Calculated properties

compound; system; functional; remark; result
interstitial oxygen in amorphous InGaZnO4 quenched at 270 K/ps; charge -2, as an oxide ion, with O bonded to Zn at 1.91 Å, In at 2.09 Å, In at 2.18 Å; r2SCAN; a learned potential made the glass; "highest local vibrational mode frequency of the defect (harmonic, frozen host) 535 cm^-1; AIM charge q(O) of that atom -1.25 e"
substitutional F on the O site in amorphous In-Zn-O (In:Zn = 5:1); q = +1, μ3-fluoride, In–F = 2.13, 2.25, 2.36 Å; r2SCAN; a learned potential made the glass; "highest local vibrational mode frequency of the defect (harmonic, frozen host) 356 cm^-1; AIM charge q(F) of that atom -0.79 e"
substitutional F on the O site in amorphous In-Zn-O (In:Zn = 1:3); charge +1, as a fluoride ion, with F bonded to Zn at 2.04 Å, Zn at 2.08 Å, In at 2.39 Å; r2SCAN; a learned potential made the glass; "highest local vibrational mode frequency of the defect (harmonic, frozen host) 341 cm^-1; AIM charge q(F) of that atom -0.80 e"
substitutional N on the O site in amorphous Ga-Zn-O (Ga:Zn = 1:5); charge -1, as a nitride ion, with N bonded to Zn at 1.87 Å, Zn at 1.89 Å, Zn at 1.89 Å, Zn at 1.94 Å; r2SCAN; a learned potential made the glass; "highest local vibrational mode frequency of the defect (harmonic, frozen host) 695 cm^-1; AIM charge q(N) of that atom -1.51 e"
substitutional N on the O site in amorphous Ga-Zn-O (Ga:Zn = 5:1); charge -1, as a nitride ion, with N bonded to Ga at 1.86 Å, Ga at 1.89 Å, Ga at 1.91 Å, Zn at 2.17 Å; r2SCAN; a learned potential made the glass; "highest local vibrational mode frequency of the defect (harmonic, frozen host) 740 cm^-1; AIM charge q(N) of that atom -1.55 e"
F on O's site in amorphous In-Ga-Zn oxide (In:Ga:Zn = 1:3:6); charge -1, as a fluoride ion, with two electrons trapped near it, with F bonded to In at 2.32 Å, In at 2.34 Å, Zn at 2.40 Å, In at 2.49 Å; r2SCAN; a learned potential made the glass; "highest local vibrational mode frequency of the defect (harmonic, frozen host) 301 cm^-1; AIM charge q(F) of that atom -0.83 e"
O_i defect in amorphous In-Ga-Zn oxide, cation ratio In:Ga:Zn = 2:1:2; charge -2, as an oxide ion, with O bonded to Zn at 1.96 Å, In at 2.14 Å, In at 2.20 Å, In at 2.32 Å; r2SCAN; a learned potential made the glass; "highest local vibrational mode frequency of the defect (harmonic, frozen host) 506 cm^-1; AIM charge q(O) of that atom -1.27 e"
substitutional N on the O site in amorphous In-Ga-O (In:Ga = 1:2); charge -1, as a nitride ion, with N bonded to Ga at 1.88 Å, Ga at 1.89 Å, Ga at 2.06 Å, Ga at 2.14 Å; r2SCAN; a learned potential made the glass; "highest local vibrational mode frequency of the defect (harmonic, frozen host) 778 cm^-1; AIM charge q(N) of that atom -1.62 e"
substitutional N on the O site in amorphous Ga-Zn-O (Ga:Zn = 1:2); charge -1, as a nitride ion, with N bonded to Zn at 1.94 Å, Zn at 1.97 Å, Zn at 1.98 Å, Zn at 2.04 Å, Zn at 2.09 Å; r2SCAN; a learned potential made the glass; "highest local vibrational mode frequency of the defect (harmonic, frozen host) 597 cm^-1; AIM charge q(N) of that atom -1.56 e"
interstitial O in amorphous In-Ga-Zn oxide (In:Ga:Zn = 2:3:1); charge -2, as an oxide ion, with O bonded to Ga at 1.85 Å, Ga at 1.90 Å, Zn at 1.93 Å; r2SCAN; a learned potential made the glass; "highest local vibrational mode frequency of the defect (harmonic, frozen host) 662 cm^-1; AIM charge q(O) of that atom -1.31 e"
interstitial O in amorphous In-Ga-Zn oxide (In:Ga:Zn = 5:1:6); charge -2, as an oxide ion, with O bonded to Ga at 1.92 Å, Zn at 1.98 Å, In at 2.16 Å; r2SCAN; a learned potential made the glass; "highest local vibrational mode frequency of the defect (harmonic, frozen host) 540 cm^-1; AIM charge q(O) of that atom -1.30 e"
fluorine substituting for oxygen in amorphous indium gallium zinc oxide (In:Ga:Zn = 2:2:1); charge -1, as a fluoride ion, with two electrons trapped near it, with F bonded to In at 2.17 Å, In at 2.25 Å, In at 2.52 Å; r2SCAN; "a learned potential made the glass; in a larger cell the conduction band may take its electrons"; "highest local vibrational mode frequency of the defect (harmonic, frozen host) 323 cm^-1; AIM charge q(F) of that atom -0.80 e"
interstitial F in amorphous In-Ga-Zn oxide (In:Ga:Zn = 4:1:1); charge -1, as a fluoride ion, with F bonded to Ga at 1.88 Å, In at 2.32 Å; r2SCAN; a learned potential made the glass; "highest local vibrational mode frequency of the defect (harmonic, frozen host) 432 cm^-1; AIM charge q(F) of that atom -0.80 e"
fluorine substituting for oxygen in amorphous indium gallium zinc oxide (In:Ga:Zn = 3:2:1); charge -1, as a fluoride ion, with two electrons trapped near it, with F bonded to Zn at 2.12 Å, In at 2.14 Å; r2SCAN; a learned potential made the glass; "highest local vibrational mode frequency of the defect (harmonic, frozen host) 358 cm^-1; AIM charge q(F) of that atom -0.81 e"
F_i defect in amorphous In-Ga-Zn oxide, cation ratio In:Ga:Zn = 3:1:2; charge: -1, species: fluoride, F neighbors: In 2.17 Å, In 2.26 Å; r2SCAN; a learned potential made the glass; "highest local vibrational mode frequency of the defect (harmonic, frozen host) 318 cm^-1; AIM charge q(F) of that atom -0.80 e"
F_i defect in amorphous In-Ga-Zn oxide, cation ratio In:Ga:Zn = 1:4:1; -1 charge state, F as fluoride coordinated to one Ga (1.95 Å) and two In (2.33, 2.38 Å); r2SCAN; a learned potential made the glass; "highest local vibrational mode frequency of the defect (harmonic, frozen host) 412 cm^-1; AIM charge q(F) of that atom -0.81 e"